gas-phase dissociative ionization e⁻ + MoO2Cl2(OMe2) → MoO2Cl(OMe2)⁺ + Cl + 2 e⁻ by B2GP-PLYP-D3(BJ)//ωB97X-D3(BJ) (remark: not checked against measurements) → thermochemical threshold energy at 0 K 10.63 eV
indium zinc oxide (amorphous, 1 In per 1 Zn), Zn atom (bonded to 4 O; 3.36 Å from the defect) at an O vacancy (charge 0; the missing O was bonded to 1 In and 3 Zn; nearest metals Zn at 1.5 Å, Zn at 1.7 Å, Zn at 1.7 Å, Zn at 2.7 Å and In at 3.0 Å) by LAK on r²SCAN geometries (remark: such values missed their lab check; a learned potential made the glass; it may ionize in a larger cell; includes a lasting rearrangement of the glass; the sign means little, as η is near 1) → quadrupole coupling C_Q of ⁶⁷Zn -17.7 MHz
tetragonal dihafnium silicide (space group I4/mcm), random vacancies on the Si sublattice, mean over directions with stationary atoms, defect-to-lattice-site ratio 6.2:100, or 19% of the silicon positions by PBEsol + Kubo-Greenwood (remark: not checked against measurements) → residual resistivity 101 μΩ cm, residual resistivity per defect concentration 16 μΩ cm per % of sites
isolated Cu adatom on Ir(111) at an A step (square microfacet) by DFT-PBEsol → energy at the step's foot relative to the terrace -0.991 eV
amorphous InGaZnO4 of low density (5.24 g/cm³), O atom (neighbours Ga at 1.94 Å (which has 5 O), In at 2.16 Å (6 O), In at 2.20 Å (4 O), In at 2.21 Å (5 O); 3.19 Å from the defect) at an O vacancy holding one H (charge 0; as H on metal; the missing O was bonded to 1 In, 1 Ga and 1 Zn; nearest metals Ga at 1.9 Å, Zn at 2.3 Å, In at 2.3 Å, Zn at 2.7 Å and In at 3.2 Å) by DFT-r2SCAN (remark: a learned potential made the glass; it may ionize in a larger cell; this form is never the stable one in HSE06) → net s spin on the atom (in its PAW sphere) 0.009 electrons, net p spin on the atom (in its PAW sphere) 0.047 electrons
a-In–Ga–Zn–O with cation ratio In:Ga:Zn = 2:1:2, Zn atom (bonded to 5 O; to 4 O without the defect; 3.61 Å from the defect) at an O vacancy holding one H (charge -1; as H on metal; the missing O was bonded to 3 In and 1 Ga; nearest metals Ga at 1.6 Å, In at 2.2 Å, In at 2.4 Å, In at 2.5 Å and Ga at 3.4 Å) by DFT-r2SCAN (remark: such values missed their lab check; a learned potential made the glass; the structure isn't a minimum in HSE06; it may ionize in a larger cell; metals trap two of the electrons, and in HSE06 such forms are almost never as stable as charge +1) → quadrupole coupling C_Q of ⁶⁷Zn 20.3 MHz, field-gradient asymmetry η 0.44
hydrolytic silicon–silicon bond rupture facilitated by ethane-1,2-diamine in a SiH2(SiH3)-SiH3 cluster representing silicon in aqueous medium, 1 M etchant, 3 more waters treated explicitly, associative channel by LC-ωPBE-D3(BJ)/SMD//B3LYP-D4 (remark: this method missed its lab check) → Gibbs energy of the reactant complex relative to the separated reactants (25 °C) 20.8 kJ/mol, Gibbs energy of the first transition state relative to the separated reactants (Si-O forms and H transfer, 25 °C) 69.6 kJ/mol, Gibbs energy of the first intermediate relative to the separated reactants (adduct, 25 °C) 61.0 kJ/mol, Gibbs energy of the second transition state relative to the separated reactants (Si-Si breaks, 25 °C) 81.2 kJ/mol, Gibbs energy of the second intermediate relative to the separated reactants (with the bond broken and a new group on the center, 25 °C) 75.4 kJ/mol, Gibbs energy of the third intermediate relative to the separated reactants (with the bond broken and a new group on the center, 25 °C) 74.7 kJ/mol
wurtzite BeO containing 41.7 at.% zinc relative to total cations, zero pressure, one Be28Zn20O48 SQS by r²SCAN+rVV10 → mean Bader charge of Be 1.76 e, mean Bader charge of Zn 1.28 e, mean Bader charge of O -1.56 e